Calculated properties

Q: What does HSE06 (partly with r2SCAN force constants) + T-matrix and Boltzmann transport give for strontium at a substitutional site in diamond cubic silicon (charge state +1, 1 unpaired electron, off-center Sr, free-carrier scattering neglected) (remark: the same calculation in r2SCAN missed its lab check on dopants that give free carriers; leaves out scattering by the defect's spin or reorientation; rough, as its spin state depends on the k-points; rough, as an atom is too loosely held to be harmonic)?
A: The lattice thermal conductivity at 300 K (1e17 defects/cm³) is 172 W/(m K), the lattice thermal conductivity at 300 K (1e18 defects/cm³) is 160 W/(m K), the lattice thermal conductivity at 300 K (1e19 defects/cm³) is 115 W/(m K) and the lattice thermal conductivity at 300 K (1e20 defects/cm³) is 46.7 W/(m K).

Q: What does HSE06 (partly with r2SCAN force constants) + T-matrix and Boltzmann transport give for a boron interstitial defect in bromellite (beryllium oxide) (defect charge +3, conc. 1E20 cm-3, w/o free-carrier scattering, directional avg.) (remark: the same calculation in r2SCAN missed its lab check on dopants that give free carriers; the defect's scattering is probably a little low)?
A: The lattice thermal conductivity at 300 K (with only the defect's force-constant change, as if it had no mass) is 159 W/(m K).

Task: estimate the HSE06 (partly with r2SCAN force constants) + T-matrix and Boltzmann transport result for a substitutional silver impurity at the silicon site in 4H-silicon carbide (hexagonal Si position in the 4H lattice, charge q = -1, 2 unpaired e⁻, free-carrier scattering omitted, defects at 1E20/cm3) (remark: the same calculation in r2SCAN missed its lab check on dopants that give free carriers; the defect's scattering is probably a little low; leaves out scattering by the defect's spin or reorientation; may not be converged in the phonon mesh; rough, as its electronic state depends on the k-points; the force constants are rough).
Answer: lattice thermal conductivity at 300 K (perpendicular to c) 122 W/(m K) and lattice thermal conductivity at 300 K (along c) 113 W/(m K)

Task: estimate the HSE06 (partly with r2SCAN force constants) + T-matrix and Boltzmann transport result for a substitutional cobalt impurity at the indium site in indium gallium zinc oxide (space group R3m) (ordered cell, defect charge +1, 1 unpaired e⁻, free-carrier scattering omitted, isotropic average) (remark: the same calculation in r2SCAN missed its lab check on dopants that give free carriers; the defect's scattering is probably a little low; leaves out scattering by the defect's spin or reorientation; the change in the bonds probably reaches beyond the atoms calculated; the real, disordered material conducts heat much less well).
Answer: lattice thermal conductivity at 300 K (1e17 defects/cm³) 24.6 W/(m K), lattice thermal conductivity at 300 K (1e18 defects/cm³) 24.6 W/(m K), lattice thermal conductivity at 300 K (1e19 defects/cm³) 24.2 W/(m K), lattice thermal conductivity at 300 K (1e20 defects/cm³) 21.8 W/(m K) and lattice thermal conductivity at 300 K (1e21 defects/cm³) 14.2 W/(m K)

Q: What does HSE06 (partly with r2SCAN force constants) + T-matrix and Boltzmann transport give for a substitutional vanadium impurity at the indium site in wurtzite indium nitride (space group P6_3mc) (defect charge +2, conc. 1E20 cm-3, w/o free-carrier scattering, directional avg.) (remark: the same calculation in r2SCAN missed its lab check on dopants that give free carriers; the defect's scattering is probably a little low; the change in the bonds probably reaches beyond the atoms calculated; from a small supercell, whose images affect the defect strongly)?
A: The lattice thermal conductivity at 300 K (with only the defect's force-constant change) is 69.2 W/(m K).

Task: estimate the r2SCAN + T-matrix and Boltzmann transport result for a substitutional cobalt impurity at the hafnium site in monoclinic hafnium oxide (1 × 10^20 defects per cm^3, each with charge -2 and 3 unpaired electrons, no scattering by free carriers, mean over crystal directions) (remark: this method missed its lab check on dopants that give free carriers; the defect's scattering is probably a little low; leaves out scattering by the defect's spin or reorientation; the host's anharmonic force constants fit less well than usual).
Answer: lattice thermal conductivity at 300 K (free paths limited by boundaries to 20 nm) 4.86 W/(m K), lattice thermal conductivity at 300 K (free paths limited by boundaries to 100 nm) 7.30 W/(m K) and lattice thermal conductivity at 300 K (free paths limited by boundaries to 1000 nm) 10.0 W/(m K)

Q: What does r2SCAN + T-matrix and Boltzmann transport give for interstitial P in bixbyite In2O3 (space group Ia-3) (charge +5, no free-carrier scattering, 1e20 defects/cm³) (remark: this method missed its lab check on dopants that give free carriers; the defect's scattering is probably a little low; rough, as an atom is too loosely held to be harmonic)?
A: The lattice thermal conductivity at 300 K (free paths limited by boundaries to 20 nm) is 2.52 W/(m K), the lattice thermal conductivity at 300 K (free paths limited by boundaries to 100 nm) is 3.10 W/(m K) and the lattice thermal conductivity at 300 K (free paths limited by boundaries to 1000 nm) is 4.02 W/(m K).

Q: What does HSE06 (partly with r2SCAN force constants) + T-matrix and Boltzmann transport give for an aluminum interstitial defect in alpha-gallium oxide (defect charge +3, conc. 1E20 cm-3, w/o free-carrier scattering, directional avg.) (remark: the same calculation in r2SCAN missed its lab check on dopants that give free carriers; the defect's scattering is probably a little low)?
A: The lattice thermal conductivity at 300 K (with only the defect's force-constant change, as if it had no mass) is 11.0 W/(m K).

Task: estimate the r2SCAN + T-matrix and Boltzmann transport result for a substitutional carbon impurity at the aluminum site in α-alumina (space group R-3c) (defect charge -1, conc. 1E20 cm-3, w/o free-carrier scattering, directional avg.) (remark: this method missed its lab check on dopants that give free carriers; the defect's scattering is probably a little low).
Answer: lattice thermal conductivity at 300 K (free paths limited by boundaries to 20 nm) 10.6 W/(m K), lattice thermal conductivity at 300 K (free paths limited by boundaries to 100 nm) 16.8 W/(m K) and lattice thermal conductivity at 300 K (free paths limited by boundaries to 1000 nm) 24.8 W/(m K)

Q: What does r2SCAN + T-matrix and Boltzmann transport give for a substitutional rhodium impurity at the zinc site in wurtzite zinc oxide (space group P6_3mc) (1×10^20 uncharged defects per cm³, each with 3 unpaired electrons) (remark: this method missed its lab check; leaves out scattering by the defect's spin or reorientation)?
A: The lattice thermal conductivity at 300 K (perpendicular to c) is 29.7 W/(m K) and the lattice thermal conductivity at 300 K (along c) is 34.0 W/(m K).

Q: What does HSE06 (partly with r2SCAN force constants) + T-matrix and Boltzmann transport give for a substitutional cadmium impurity at the silicon site in beta-silicon nitride (defect charge -2, conc. 1E20 cm-3, w/o free-carrier scattering, directional avg.) (remark: the same calculation in r2SCAN missed its lab check on dopants that give free carriers; the defect's scattering is probably a little low; this method makes the pure crystal's conductivity far too high)?
A: The lattice thermal conductivity at 300 K (with only the defect's force-constant change) is 75.5 W/(m K).

Task: estimate the r2SCAN + T-matrix and Boltzmann transport result for a nickel interstitial defect in wurtzite aluminum nitride (charge state +1, 1 unpaired electron, free-carrier scattering neglected, defect concentration 1×10²⁰ cm⁻³, directionally averaged) (remark: this method missed its lab check on dopants that give free carriers; the defect's scattering is probably a little low; leaves out scattering by the defect's spin or reorientation).
Answer: lattice thermal conductivity at 300 K (free paths limited by boundaries to 20 nm) 27.2 W/(m K), lattice thermal conductivity at 300 K (free paths limited by boundaries to 100 nm) 52.7 W/(m K) and lattice thermal conductivity at 300 K (free paths limited by boundaries to 1000 nm) 77.2 W/(m K)

Q: What does PBEsol (partly with r2SCAN force constants) + T-matrix and Boltzmann transport give for a substitutional cobalt impurity at the indium site in zinc-blende indium arsenide (space group F-43m) (q = -1, S = 3/2, without phonon–carrier scattering, n_def = 1×10²⁰ cm⁻³) (remark: the same calculation in r2SCAN missed its lab check on dopants that give free carriers; the defect's scattering is probably a little low; leaves out scattering by the defect's spin or reorientation; the host's gap nearly or wholly closes in this functional)?
A: The lattice thermal conductivity at 300 K (with only the defect's force-constant change) is 16.8 W/(m K).